{"formula": "AlH(N(CH3)2)2 adsorbed on Al-terminated D023-ZrAl3(110)", "xc": "rev-vdW-DF2", "remark": "this method missed its lab check on binding energies", "harmonic-oscillator adsorption free energy at 10 Pa, 200 °C [eV]": -1.48, "harmonic-oscillator adsorption free energy at 10 Pa, 300 °C [eV]": -1.17, "harmonic-oscillator adsorption free energy at 10 Pa, 400 °C [eV]": -0.85}
{"formula": "HN(CH₃)₂ adspecies on the Al termination of Ni₂Al₃(10-11)", "xc": "RPBE//rev-vdW-DF2", "remark": "the same calculation in rev-vdW-DF2 missed its lab check on binding energies", "harmonic-oscillator adsorption free energy at 10 Pa, 200 °C [eV]": 0.63, "harmonic-oscillator adsorption free energy at 10 Pa, 300 °C [eV]": 0.88, "harmonic-oscillator adsorption free energy at 10 Pa, 400 °C [eV]": 1.14}
{"formula": "HF adsorbed on Rh(100)", "xc": "optB88-vdW//rev-vdW-DF2", "remark": "the same calculation in rev-vdW-DF2 missed its lab check on binding energies", "harmonic-oscillator adsorption free energy at 10 Pa, 200 °C [eV]": 0.65, "harmonic-oscillator adsorption free energy at 10 Pa, 300 °C [eV]": 0.83, "harmonic-oscillator adsorption free energy at 10 Pa, 400 °C [eV]": 1.00}